First-principles data

With GGA-PBEsol, we obtain for a neutral O interstitial in MgLa2FeO6 [R-3] (40-atom cell) a density of states within about 0.4 eV of the Fermi level of 0.341 states/eV per atom, a spin polarisation near the Fermi level of -99.83 %, a net spin moment of the cell of 8 μB and a largest spin moment on one atom of 1.664 μB.

With WC, we obtain for the (110) surface plane of CsZnI₃ [C2/m] (8.2 Å film) (remark: doubtful: it includes the strain energy of another functional's geometry) a surface energy of 0.06 J/m2.

With GGA-PBEsol, we obtain for Co substituting for Ru in TiRu2Ni2Al3 [Amm2] (25% Co) a density of states within about 0.4 eV of the Fermi level of 0.490 states/eV per atom.

With PBEsol+DMFT, we obtain for MnGeS₄ [C2/m] a calculated band gap of 0.00 eV.

Calculations on the (010) surface plane of Fe₂NiB [Pnma] (9.8 Å film) with DFT-LDA yield a magnetic moment of 1.08 μB/atom.

Calculations on ZrPtIn₅ [P4/mmm] with HSE yield a density of states within about 0.4 eV of the Fermi level of 0.371 states/eV per atom.

Calculations on a neutral missing oxygen atom (site 3 of 4) in BaPbZr₂O₆ [Cm] (30-atom cell, from the pure elements) with r2SCAN+rVV10 yield a formation energy of 5.50 eV.

Calculations on the (112̄0) surface plane of InAu₂SbBi₂ [R3m] (9.4 Å film) with PET-OMat-S (machine-learned potential) yield a surface energy of 0.33 J/m2.

Calculations on the (110) surface plane of Y₂CoZn [Fm3̄m] (4.8 Å film) with GGA-PBEsol yield a calculated band gap of 0.00 eV.

With GGA-PBEsol, we obtain for Nb substituting for Ta (site 3 of 3) in Ta5Ru3 [P4/mmm] (1 in 20) a substitution energy of 0.13 eV.

With BEEF-vdW, we obtain for Sc₂Ni₆Si [C2/m] a density of states within about 0.2 eV of the Fermi level of 0.569 states/eV per atom.

With DFT-LDA, we obtain for a phosphorus-for-selenium substitution (site 4 of 4) in Pb₅Sn₂Se₇ [C2/m] (1 in 14) a calculated gap between filled and empty levels of 0.000 eV.